Calculated properties

AlCr2Te4 [Fd-3m] by r2SCAN+rVV10 → (V_xx − V_yy)/V_zz at the Te site 0.00
Co5Sc2SiB2 [P4/mbm] by DFT (r2SCAN) → DOS at the Fermi level 0.25 per eV per atom
Ag6ZrY [Pmm2] by DFT (r2SCAN) → ΔH_f -0.1 eV atom⁻¹
RhYCa3O6 [R-3c] by DFT (r2SCAN) → electron mass m* in the basal (ab) plane 5.3 m0, effective electron mass in the c direction 4.4 m0
Tl3Sc2PuS6 [C2/m] by DFT (r2SCAN) → Pu-site μ_spin magnitude (incl. SOC) 4.49 Bohr magnetons
Zn2Mg10Ba [Fmmm] by DFT (r2SCAN) → ΔH_f -0.1 eV atom⁻¹
ZnPtNi4 [Cmmm] by DFT (r2SCAN) → V/N 12 Å^3/atom
CuLaS2 [Pnma] by DFT (r2SCAN) → energy offset between the first and second valence bands 0.00 eV
TiCoCsSe3 [P2_1/m] by r2SCAN+rVV10 → net spin moment 0.0 μB per atom
CdTb2Ge2 [P4/mbm] by DFT (r2SCAN) → avg. Bader charge (Tb) 1.46 e, avg. Bader charge (Cd) -0.38 e, avg. Bader charge (Ge) -1.27 e
CdHgMg2S4 [I-42m] by GW (G0W0 from r2SCAN) → computed VBM–CBM gap 3.1 eV
Ca6N3Br2Cl [P-3m1] by DFT (r2SCAN) → per-atom electron population of the occupied N(2p) states 4.9, occupied N 2p band center relative to the valence band maximum -0.38 eV, per-atom electron population of the occupied Br(4p) states 5.7, occupied Br 4p band center relative to the valence band maximum -3.91 eV, per-atom electron population of the occupied Cl(3p) states 5.8, occupied Cl 3p band center relative to the valence band maximum -4.70 eV
UKRb2Se4 [P2/m] by r2SCAN+rVV10 → electron effective mass 8.30 m0
RhPdTe6 [R-3] by r2SCAN+rVV10 → ħω_p 3.93 eV, Fermi velocity v_F (rms) 5.25 ×10⁵ m/s, electrical resistivity times electron MFP 18.2 ×10⁻¹⁶ Ω m², lowest plasma frequency ω_p 3.50 eV, max. plasma freq. 4.68 eV, ρλ product along the best axis 13.5 ×10⁻¹⁶ Ω m²
AgCeBr4 [P2/m] by r2SCAN+rVV10 → ΔH_f -1.5 eV atom⁻¹
Ti4FeBi6O18 [Fmm2] by r2SCAN+U → Fe-site μ_spin magnitude (incl. SOC) 3.28 Bohr magnetons
CrCuF5 [C2/c] by r2SCAN+U → avg. Bader charge (Cu) 1.51 e, avg. Bader charge (Cr) 2.10 e, avg. Bader charge (F) -0.72 e
Ga3PdLa2 [Fmmm] by DFT (r2SCAN) → ΔH_f -0.8 eV atom⁻¹
GaMgIO6 [P-31c] by DFT (r2SCAN) → electron mass m* in the basal (ab) plane 0.44 m0, effective electron mass in the c direction 0.53 m0
K3Cm(AsO4)2 [P21/m] by DFT (r2SCAN) → effective hole mass parallel to b 3.4 m0
Pd6Ag2Sn [C2/m] by DFT (r2SCAN) → DOS at the Fermi level 0.36 per eV per atom
AuSr2Ge2Si [Fmmm] by DFT (r2SCAN) → per-atom electron population of the occupied Si(3p) states 3.4, Si 3p-band center vs. E_F (occupied states) -3.09 eV
Mg4BaGe3 [P4/mmm] by DFT (r2SCAN) → distance between nearest germanium atoms 2.59 Å, minimum magnesium–germanium bond distance d_min 2.76 Å, minimum barium–germanium bond distance d_min 3.52 Å
BiK2F5 [Pnma] by DFT (r2SCAN) → electron effective mass along a 0.76 m0, effective electron mass in the c direction 1.3 m0, m_e* along b 1.9 m0